[vdW-DF2] (2,4-dimethylpentadienyl)(ethylcyclopentadienyl)ruthenium adsorbed on bare β-Mo2N(001), 0.69 intact molecules per nm² (remark: the same calculation in r2SCAN+rVV10 missed its lab check; partly dissociated, with a bond stretched by over 18%; the surface is metastable, as it has a lower form): adsorption energy (negative if bound) = -1.96 eV
[r2SCAN+rVV10//rev-vdW-DF2] AlH2(acac) adsorbed on Al-terminated θ-CuAl2(001), acac: acetylacetonate (remark: the same calculation in rev-vdW-DF2 missed its lab check; the surface itself rearranges): adsorption energy E_ads (negative = bound) = -2.51 eV, energy of formation from Al(s), CH4(g), H2O(g) and H2(g) = 2.41 eV
[rev-vdW-DF2] CH3 adsorbed on bare NiAl(110), coverage 1.08 per nm², intact (remark: the same calculation in r2SCAN+rVV10 missed its lab check): adsorption energy (negative if bound) = -1.69 eV
[RPBE-D3//r2SCAN+rVV10] H2O on GaN(10-10) with full OH coverage of the top Ga atoms and full H coverage of the top N atoms (one per atom), 1.01 intact molecules per nm² (remark: not checked against measurements): adsorption energy (negative if bound) = -0.53 eV